SnZrTiS6 (space group Cm, monoclinic) / rVV10 (remark: doubtful: the cell and its end members may not have kept one structure) / energy of mixing from TiSn2S6 and TiZr2S6 in the C2/m structure: 9.463 meV/atom